Simulation summary

According to ωB97X-D3(BJ), the gas-phase oxidative addition RhCp + H2S → RhHCp(SH) has a Hirshfeld charge on the Rh in the first reactant of 0.23 e, a S-H distance (reacting bond in the second reactant) of 1.34 Å, a S-H Mayer bond order (reacting bond in the second reactant) of 0.99 and a Hirshfeld charge on the S in the second reactant of -0.13 e.
At the ωB97X-D3(BJ) level, the gas-phase oxidative addition Rh(CH2CHCH2)(CO)2 + SiH4 → RhH(CH2CHCH2)(SiH3)(CO)2 shows a Hirshfeld charge on the Rh in the first reactant of 0.16 e, a Si-H distance (reacting bond in the second reactant) of 1.48 Å, a Si-H Mayer bond order (reacting bond in the second reactant) of 0.96 and a Hirshfeld charge on the Si in the second reactant of 0.29 e.
According to ωB97X-D3(BJ), the gas-phase oxidative addition Rh(C2H4)2(acac) + N2H4 → Rh(C2H4)2(acac)(NH2)2 (acac: acetylacetonate) has a Hirshfeld charge on the Rh in the first reactant of 0.36 e, a N-N distance (reacting bond in the second reactant) of 1.42 Å, a N-N Mayer bond order (reacting bond in the second reactant) of 1.08 and a Hirshfeld charge on the N at the reaction site in the second reactant of -0.23 e.